{"compound": "low-density amorphous InGaZnO4 (4.75 g/cm³)", "system": "O atom (bonded to 2 In and 1 Zn at 1.89 to 2.12 Å), defect-free, quenched sample 4", "method": "r2SCAN with semicore states", "remark": "such values missed their lab check; a learned potential made the glass", "¹⁷O C_Q [MHz]": 5.41}